DFT results

formula & symmetry & theory & result \\
\hline
WSe2 & P-6m2 & r2SCAN+rVV10 & nearest neighbours (W–Se) 2.53 Å \\
Ta2RhAl3 & P63/mmc & r²SCAN & nearest neighbours (Rh–Al) 2.50 Å; nearest neighbours (Ta–Ta) 2.86 Å \\
AlAu6Ag & P4/mmm & r²SCAN & nearest neighbours (Au–Al) 2.83 Å; nearest neighbours (Au–Au) 2.84 Å; nearest neighbours (Ag–Au) 2.92 Å \\
Ta4CuTe4Se4 & F-43m & r²SCAN & nearest neighbours (Cu–Te) 2.51 Å; nearest neighbours (Ta–Se) 2.55 Å \\
Mg5CuCl12 & C2/m & r2SCAN+rVV10 & nearest neighbours (Cu–Cl) 2.35 Å; nearest neighbours (Mg–Cl) 2.44 Å \\
MgBaSbH & P3m1 & r2SCAN+rVV10 & nearest neighbours (Mg–H) 1.91 Å; nearest neighbours (Ba–H) 2.77 Å; nearest neighbours (Mg–Sb) 2.79 Å \\
Hg2NiF8 & C2/m & r2SCAN+U+rVV10 & nearest neighbours (Ni–F) 1.77 Å; nearest neighbours (Hg–F) 2.23 Å \\
Zn2Pt2MgLa & P-3m1 & r²SCAN & nearest neighbours (Pt–Zn) 2.55 Å; nearest neighbours (Mg–Zn) 2.83 Å; nearest neighbours (La–Pt) 3.23 Å \\
VMn2KCl8 & C2/m & r2SCAN+U+rVV10 & nearest neighbours (V–Cl) 2.36 Å; nearest neighbours (Mn–Cl) 2.40 Å; nearest neighbours (K–Cl) 3.08 Å \\
AlVNb2B8 & P6/mmm & r²SCAN & nearest neighbours (B–B) 1.75 Å; nearest neighbours (V–B) 2.30 Å; nearest neighbours (Al–B) 2.38 Å; nearest neighbours (Nb–B) 2.41 Å \\
Ba2Ag2Zn & C2/m & r²SCAN & nearest neighbours (Ag–Zn) 2.69 Å; nearest neighbours (Ba–Ag) 3.39 Å \\
Rh2PdK2O6 & C2/m & r²SCAN & nearest neighbours (Pd–O) 2.04 Å; nearest neighbours (Rh–O) 2.05 Å; nearest neighbours (K–O) 2.67 Å \\